r2SCAN with semicore states predicts that an O atom (bonded to 1 Ga and 3 Zn at 1.90 to 2.07 Å) in a-InGaZnO$_{4}$ cooled at a rate of 3 × 10¹² K/s (defect-free, melt-quenched sample 2) (remark: such values missed their lab check; a learned potential made the glass) has an oxygen-17 quadrupolar coupling C_Q of 3.21 MHz.